DFT results

| compound | symmetry | case | method | result |
|---|---|---|---|---|
| K2GeF6 | P-3 | - | r²SCAN | lattice constant a 5.609 Å; lattice constant c 4.592 Å |
| HfO8Ti3 | Cmmm | Ti-site Nb (NbTi) (site 1 of 2), 1 in 6 | GGA-PBE | lattice constant a 6.685 Å; lattice constant b 6.688 Å; lattice constant c 6.129 Å; mean distance from the doped site to its 6 nearest neighbours 2.000 Å; change in volume per atom 1.629 % |